DFT results

Task: estimate the r2SCAN+U+rVV10 result for the cesium lithium manganese chloride CsLiMnCl4 [No. 11].
Answer: CBM effective mass 3.90 mₑ

Q: What does r²SCAN give for KScSeS [R3m]?
A: The CBM effective mass is 0.77 mₑ.

Task: estimate the r²SCAN result for YP3O9 (yttrium metaphosphate) [No. 11].
Answer: CBM effective mass 0.56 mₑ

Q: What does r²SCAN give for NaBeF3 [C2/c]?
A: The CBM effective mass is 0.62 mₑ.

Q: What does r2SCAN+rVV10 give for the sodium terbium tin chloride NaTbSnCl6 [No. 163]?
A: The CBM effective mass is 1.30 mₑ.

Q: What does r²SCAN give for Ti2ON2 [No. 1]?
A: The CBM effective mass is 0.91 mₑ.

Task: estimate the r2SCAN+rVV10 result for Rb2NpO2Cl4 [No. 12].
Answer: CBM effective mass 7.00 mₑ

Task: estimate the r²SCAN result for NaCu2H3S2O10 [No. 12].
Answer: CBM effective mass 27.00 mₑ

Q: What does r²SCAN give for Ag2TeF6 [No. 136]?
A: The CBM effective mass is 1.60 mₑ.

Q: What does r²SCAN give for the sodium thallium platinum oxide Na2Tl2PtO6 [No. 12]?
A: The CBM effective mass is 0.57 mₑ.

Q: What does r²SCAN give for AgPdO2 [Pmna]?
A: The CBM effective mass is 1.80 mₑ.

Task: estimate the r2SCAN+rVV10 result for CsKSiSe3 [No. 12].
Answer: CBM effective mass 0.94 mₑ

Q: What does r2SCAN+rVV10 give for C9H6Cd2Cl3N7 [No. 4]?
A: The CBM effective mass is 5.10 mₑ.

Q: What does r2SCAN+U give for the magnesium nickel chromium oxide Mg6NiCrO8 [No. 123]?
A: The CBM effective mass is 1.60 mₑ.

Q: What does r²SCAN give for the lithium yttrium neptunium sulfide Li4YNp3S8 [No. 166]?
A: The CBM effective mass is 0.40 mₑ.

Q: What does r²SCAN give for the Ti-Ir-Cu-Sn compound TiIrCuSn [No. 216]?
A: The CBM effective mass is 2.10 mₑ.

Task: estimate the r2SCAN+rVV10 result for CsSmGeS4 [No. 19].
Answer: CBM effective mass 1.30 mₑ

Task: estimate the r2SCAN+rVV10 result for Sr5Sn2P6 [Pbam].
Answer: CBM effective mass 0.25 mₑ

Task: estimate the r²SCAN result for the Hf-V-Rh-Al compound HfVRhAl [No. 216].
Answer: CBM effective mass 1.10 mₑ

Task: estimate the r2SCAN+rVV10 result for Ag2HgSnTeS3 [No. 8].
Answer: CBM effective mass 0.08 mₑ

Q: What does r²SCAN give for Cs2FeCr(CN)6 [Fm-3m]?
A: The CBM effective mass is 4.70 mₑ.

Task: estimate the r2SCAN+rVV10 result for C17H16O4 [No. 1].
Answer: CBM effective mass 6.50 mₑ

Q: What does r²SCAN give for RbNa2BN2 [No. 139]?
A: The CBM effective mass is 0.41 mₑ.

Task: estimate the r2SCAN+rVV10 result for C14H10ClN3S2 [No. 4].
Answer: CBM effective mass 6.20 mₑ